Computed values

CdHg2Zn5S8 [No. 6] by LDA -> formation energy per atom -0.68 eV per atom
Cd2HgS3 [No. 156] by PET-OMAD-S (machine-learned potential) (remark: without LO-TO splitting) -> top zone-centre optical mode 288 cm^-1
Pb3CdTe4 [No. 123] by GGA-PBEsol -> average volume per atom 31.9 Å³ per atom
CuAu-ordered Ga2SbAs by LDA -> bulk modulus B 61 GPa
CdH2O2, 2D form by PBEsol+U -> calculated band gap 2.22 eV
BaPbSn2O6 [No. 44] by HSE06@PBE -> calculated direct band gap 3.230 eV
pyrophanite (manganese titanate) [No. 148] by r²SCAN -> net magnetization 0.00 μB/atom
Ga3AlP4 [No. 156], -2% uniaxial deformation along [0001] by rSCAN -> calculated direct band gap 1.714 eV
MnFeP [No. 129] by GGA-PBE -> D_calc 6.629 g cm⁻³, mean nearest-neighbour (NN) spacing 2.252 Å, unit-cell parameter a 3.557 Å, cell parameter along the c axis 5.612 Å, average nearest-neighbor distance at the 9-coordinate P site 2.398 Å
In6N5P [P3m1], -1.6% biaxial strain in the (0001) plane by LAK -> calculated band gap 0.00 eV
InBNSb [No. 187] by PBE+D3(BJ) -> lowest zone-center optical phonon frequency (negative if imaginary) -162.6 cm^-1
TiCoAgAl [No. 99], -1.2% equibiaxial strain in (001) by EAM (force field) (remark: doubtful: it relaxed to a cell whose proportions differ from the given one's by over 8%) -> lowest zone-center optical phonon frequency (negative if imaginary) 88.33 cm^-1